DFT results

| crystal | symmetry | system | theory | remark | result | expt. |
|---|---|---|---|---|---|---|
| B1 cadmium(II) selenide | - | - | PBE | doubtful | density of states within about 0.2 eV of the Fermi energy 0.175 states/eV per atom | - |
| Ag6MnO4 | P63mc | - | PBEsol | - | density ρ 7.903 g cm⁻³; mean NN distance 2.025 Å; lattice parameter a 8.530 Å; lattice constant c 5.110 Å; mean distance d_avg of the 3 nearest atoms from the Ag site 2.556 Å | - |
| Si (elemental silicon) | - | - | LDA | - | longitudinal wave velocity of the polycrystalline aggregate 8.801 km/s; polycrystalline shear wave velocity 5.258 km/s; elastic Debye temperature θD 643.0 K | longitudinal speed of sound = 8.98 km/s (cubic, 0 K), transverse speed of sound = 5.33 km/s, Debye temperature = 625 K (diamond type) |
| Pb5Zn3O8 | P4mm, no. 99 | on the lattice of Zn3Sn5O8 | PBE+D3(BJ) | - | mean NN distance 2.164 Å; mean distance d_avg of the 4 nearest atoms from the Pb site 2.305 Å | - |
| MnKAs | P4/nmm, no. 129 | - | PBE | - | calculated min. direct gap 0.410 eV | - |
| ordered In0.5Al0.5N | R-3m, no. 166 | +0.5% biaxial strain in the (0001) plane | HSE06@PBE | - | calculated band gap 2.94 eV | In0.5Al0.5N (alloy, wurtzite, P63mc): optical gap = 2.56 eV (film, sputtered on sapphire, degenerate n-type 10^20-10^21 cm-3, Burstein-Moss shifted) |
| ordered Cs0.5K0.5Br | P-3m1, no. 164 | - | PBEsol | - | calculated min. direct gap 4.237 eV | - |
| TaNb2TiO8 | Pm, no. 6 | +2.4% biaxial strain in the (010) plane | PBE | - | volume per atom 12.1 Å³/atom | - |